Calculated properties

When the Si-Si + N complex at a regular bond near the Si4O5N2/Si(001) interface (0.1 Å into the amorphous Si4O5N2 from interface 2) is calculated with HISS (remark: one site in one model; a lower state of another sort isn't counted; not checked against measurements), the passivation reaction energy (negative if exothermic) exchanging atoms with N2 molecules (Fermi level at mid-gap of Si) is -0.92 eV and the passivation reaction energy (negative if exothermic) from NH3, releasing 3/2 H2 (Fermi level at mid-gap of Si) is 0.31 eV.